First-principles data

Task: estimate the r²SCAN ΔSCF result for an As atom occupying an O lattice site in monoclinic HfO₂ (charge +1, on the O site with 3 Hf at 2.04 to 2.14 Å, atom: O with 1 As at 1.98 Å and 3 Hf at 2.09 to 2.21 Å, 2.0 Å from the defect) (remark: such values missed their lab check).
Answer: core-level O 1s binding-energy shift (relative to the same site in the perfect crystal) 0.93 eV, core-level O 1s binding-energy shift (relative to the mean over O's sites in the perfect crystal) 0.69 eV, initial-state part of the O 1s shift (relative to the same site in the perfect crystal) 1.32 eV and final-state (screening) part of the O 1s shift (relative to the same site in the perfect crystal) -0.39 eV

Q: What does HSE06 ΔSCF on r²SCAN geometries give for an O atom (neighbours Zn at 1.99 Å (which has 4 O), Zn at 2.04 Å (4 O), Zn at 2.08 Å (5 O), In at 2.20 Å (6 O); 2.51 Å from the defect) at interstitial H (charge -1; as H on metal; nearest metals Zn at 1.6 Å, Zn at 1.9 Å, In at 2.5 Å, Zn at 2.7 Å and In at 2.8 Å) in amorphous InGaZnO4 (cooled at 3 K/ps) (remark: not checked against measurements; a learned potential made the glass; usually not the lowest form at this charge; includes a lasting rearrangement of the glass; without the cell's charged background, about 0.2 eV higher per unit of positive charge)?
A: The core-level O 1s binding-energy shift (relative to its element's mean in the defect-free film) is -0.61 eV.

Task: estimate the r²SCAN ΔSCF result for an O atom (neighbours Ga at 1.82 Å (which has 4 O), In at 2.08 Å (5 O), In at 2.13 Å (5 O)) in non-crystalline In-Ga oxide of metal composition In:Ga = 3:1 (defect-free, melt-quenched sample 3) (remark: not checked against measurements; a learned potential made the glass).
Answer: core-level O 1s binding-energy shift (relative to its element's mean in the defect-free film) 0.22 eV

Q: What does PBEsol ΔSCF on r²SCAN+rVV10 geometries give for an O atom (bonded to 2 H, and to Al of the surface; donating an H bond to O) of intact adsorbed H2O on amorphous Al₂O₃ surface with OH at an areal density of 7.2 nm⁻² (adsorbate coverage of 0.90 per nm²) (remark: not checked against measurements; one small patch, and a learned potential made the glass; the surface is metastable, as it has a lower form)?
A: The core-level O 1s binding-energy shift (relative to O bonded to 2 H in gaseous H2O) is -1.82 eV.

Task: estimate the PBEsol ΔSCF on r²SCAN+rVV10 geometries result for an O atom (in a molecule with no bond to the surface; bonded to H and P; donating an H bond to O; one of 2 alike) of intact adsorbed BuPO3H2 on SiO₂(101) (α-cristobalite, single SiOH: 4.9 nm⁻²) (adsorbate coverage of 0.61 per nm²) (remark: not checked against measurements).
Answer: core-level O 1s binding-energy shift (relative to O bonded to H and P in gaseous BuPO3H2) -0.85 eV

Task: estimate the r²SCAN ΔSCF result for an O atom (neighbours Zn at 1.96 Å (which has 4 O), Zn at 2.04 Å (5 O), In at 2.07 Å (5 O), Zn at 2.08 Å (4 O); 2.49 Å from the defect) at interstitial H (charge -1; as H on metal; nearest metals Ga at 1.5 Å, Ga at 2.3 Å, Zn at 2.5 Å, Zn at 3.0 Å and Ga at 3.1 Å) in amorphous oxide with a metal composition of In:Ga:Zn = 1:1:4 (remark: not checked against measurements; a learned potential made the glass; usually not the lowest form at this charge; without the cell's charged background, about 0.2 eV higher per unit of positive charge).
Answer: core-level O 1s binding-energy shift (relative to its element's mean in the defect-free film) -0.65 eV

Q: What does HSE06 ΔSCF on r²SCAN geometries give for interstitial C in beta-Ga₂O₃ (charge 0, on the O site with 3 Ga at 1.84 to 1.94 Å, atom: O with 1 C at 1.26 Å and 1 Ga at 1.92 Å, 1.3 Å from the defect) (remark: such values missed their lab check)?
A: The core-level O 1s binding-energy shift (relative to the same site in the perfect crystal) is 1.65 eV and the core-level O 1s binding-energy shift (relative to the mean over O's sites in the perfect crystal) is 1.42 eV.

Q: What does PBEsol ΔSCF on HSE06 geometries give for an O atom (bonded to 3 Hf at 2.01 to 2.16 Å; 5.9 Å into the amorphous HfO2 from the interface) in a stack of bilayer of a-HfO₂ on top of a-InGa₃Zn₂O₈ (remark: atoms' shifts narrowly missed their lab check; one small model of the interface; includes this model's interface dipole)?
A: The core-level O 1s binding-energy shift (relative to the mean line inside the amorphous InGa3Zn2O8) is -0.41 eV, the initial-state part of the O 1s shift (relative to the mean line inside the amorphous InGa3Zn2O8) is -0.54 eV and the final-state (screening) part of the O 1s shift (relative to the mean line inside the amorphous InGa3Zn2O8) is 0.13 eV.

Task: estimate the HSE06 ΔSCF on r²SCAN geometries result for an O atom (neighbours Ga at 1.84 Å (which has 4 O), Zn at 1.96 Å (4 O), In at 2.01 Å (5 O); 2.9 Å from the defect) at an O vacancy holding one H (charge +1; as H on metal; the missing O was bonded to 2 In and 2 Zn; nearest metals Zn at 1.7 Å, In at 2.5 Å, In at 2.7 Å, Zn at 2.8 Å and Ga at 3.1 Å) in amorphous In-Ga-Zn oxide (In:Ga:Zn = 5:1:3) (remark: not checked against measurements; a learned potential made the glass; includes a lasting rearrangement of the glass; without the cell's charged background, about 0.2 eV higher per unit of positive charge).
Answer: core-level O 1s binding-energy shift (relative to its element's mean in the defect-free film) -0.05 eV

Task: estimate the HSE06 ΔSCF result for an O atom (bonded to 2 Si at 1.61 to 1.67 Å with an angle of 134°; 3.0 Å from the defect's centre; 1.4 Å into the amorphous SiO2 from the interface) at a Si dangling bond (backed by two Si and one Ge, a centre of the Pb family) with B in place of the Si (charge -1; spin moment 1 μB; 1.1 Å into the Si0.5Ge0.5 from the interface) in a stack of SiO₂/Si₀.₅Ge₀.₅(001) system with the in-plane lattice parameter fixed to that of Si (remark: atoms' shifts narrowly missed their lab check; one small model of the interface; the alloy is an ordered stand-in; the mean of any spin-split line).
Answer: core-level O 1s binding-energy shift (relative to the same atom without the defect) -0.58 eV

Q: What does r²SCAN ΔSCF on r²SCAN+rVV10 geometries give for an O atom (in Cl2HMoO2; bonded to Mo) of reacted MoO2Cl2 (turned into Cl2HMoO2 (with H from the slab, on Si)) on H/Si(110) (1 ML, one H on each top Si) (adsorbate coverage of 0.80 per nm²) (remark: not checked against measurements; other products may be lower; less sure, as electrons probably drifted into a level that the hole pulls down)?
A: The core-level O 1s binding-energy shift (relative to O bonded to Mo in gaseous MoO2Cl2) is -2.53 eV and the final-state (screening) part of the O 1s shift (relative to O bonded to Mo in gaseous MoO2Cl2) is -2.18 eV.

Task: estimate the HSE06 ΔSCF on r²SCAN geometries result for a hydroxyl's O at interstitial H (charge -1; with two electrons trapped on metals) in amorphous oxide with a metal composition of In:Ga:Zn = 1:3:2 (remark: a learned potential made the glass; without the cell's charged background, about 0.2 eV higher per unit of positive charge; some sites may ionize in a larger cell; some sites include a lasting rearrangement of the glass; most sites are probably less stable than at charge +1).
Answer: core-level O 1s binding-energy shift (relative to its element's mean in the defect-free film, mean over 21 sites) 0.84 eV, core-level O 1s binding-energy shift (relative to its element's mean in the defect-free film, lowest of 21 sites) -0.25 eV, core-level O 1s binding-energy shift (relative to its element's mean in the defect-free film, highest of 21 sites) 1.63 eV, core-level O 1s binding-energy shift (relative to its element's mean in the defect-free film, mean over the 7 sites where it's bonded to 1 Ga and 1 Zn) 0.88 eV and core-level O 1s binding-energy shift (relative to its element's mean in the defect-free film, mean over the 3 sites where it's bonded to 1 In, 1 Ga and 1 Zn) 0.18 eV